Calculated properties

We ran r2SCAN on a Ga atom (with a share of the trapped electrons; neighbours O at 1.88, 1.93 and 1.97 Å; nearest metal Ga at 3.12 Å; 1.76 Å from the defect) at an O vacancy (charge 0; the missing O was bonded to 1 In and 3 Ga; nearest metals Ga at 1.8 Å, Ga at 2.3 Å, Ga at 2.3 Å, In at 2.4 Å and Ga at 3.6 Å) in non-crystalline InGaZnO4 (remark: such values missed their lab check; a learned potential made the glass; it may ionize in a larger cell) and found that its NQCC C_Q for Ga-71 is 10.7 MHz and its η (EFG) is 0.41.